{"compound": "3R-CuRhO₂", "system": "(01-15) surface, top layer half a layer of RhO₂, then Cu", "method": "r²SCAN", "perpendicular relaxation of the outermost oxygen atoms away from the slab's central plane [angstrom]": -0.08, "perpendicular relaxation of the outermost rhodium atoms away from the slab's central plane [angstrom]": -0.09}
{"compound": "orthorhombic La₂NiO₄", "space_group": "Cmce", "system": "(010) surface, top layer O, then La", "method": "r2SCAN+U", "perpendicular relaxation of the outermost oxygen atoms away from the slab's central plane [angstrom]": 0.00}
{"compound": "tetragonal BaRu₂P₂", "space_group": "I4/mmm", "system": "(103) surface, top layer Ru, then BaP₂", "method": "r²SCAN", "perpendicular relaxation of the outermost ruthenium atoms away from the slab's central plane [angstrom]": -0.14}
{"compound": "pyrochlore Mn₂Sc₂O₇", "system": "(110) surface, top layer half a layer of O, then half a layer of MnSc, half a layer of O and MnScO₃", "method": "r2SCAN+U", "perpendicular relaxation of the outermost oxygen atoms away from the slab's central plane [angstrom]": -0.16}
{"compound": "Mg8Ga", "space_group": "I4/mmm", "system": "(100) surface, ending in half a plane of Mg2Ga over 2 Mg", "method": "r²SCAN", "perpendicular relaxation of the outermost magnesium atoms away from the slab's central plane [angstrom]": -0.06, "perpendicular relaxation of the outermost gallium atoms away from the slab's central plane [angstrom]": -0.39}
{"compound": "tetragonal V₅Ge₃", "space_group": "I4/mcm", "system": "(100) surface, top layer V, then Ge", "method": "r²SCAN", "perpendicular relaxation of the outermost vanadium atoms away from the slab's central plane [angstrom]": -0.30}
{"compound": "Bi2CoO3(SO4)", "space_group": "Pbcm", "system": "(121) surface, ending in O over Co (out of CoO), O (out of CoO) and BiO", "method": "r2SCAN+U+rVV10", "perpendicular relaxation of the outermost oxygen atoms away from the slab's central plane [angstrom]": 0.02}
{"compound": "orthorhombic Ca(NH₃)₂(BH₄)₂", "space_group": "Pbcn", "system": "(001) surface, top layer H, then H and N", "method": "r2SCAN+rVV10", "perpendicular relaxation of the outermost hydrogen atoms away from the slab's central plane [angstrom]": 0.13}
{"compound": "CsSbO2", "space_group": "C2/c", "system": "(110) surface, ending in Cs over O", "method": "r²SCAN", "perpendicular relaxation of the outermost cesium atoms away from the slab's central plane [angstrom]": -0.13}
{"compound": "tetragonal Np₂Se₅", "space_group": "P4₂/nmc", "system": "(100) surface, top layer Se, then Np₂Se₃", "method": "r²SCAN", "perpendicular relaxation of the outermost selenium atoms away from the slab's central plane [angstrom]": -0.34}
{"compound": "Y6PtSe2S3", "space_group": "C2/m", "system": "(001) surface, ending in half a plane of S over Y and Se", "method": "r²SCAN", "perpendicular relaxation of the outermost sulfur atoms away from the slab's central plane [angstrom]": -0.11}
{"compound": "BaNi3V2O8(OH)2", "space_group": "R-3m", "system": "(01-12) surface, ending in H over half a plane of Ni and O", "method": "r2SCAN+U", "perpendicular relaxation of the outermost hydrogen atoms away from the slab's central plane [angstrom]": 0.25}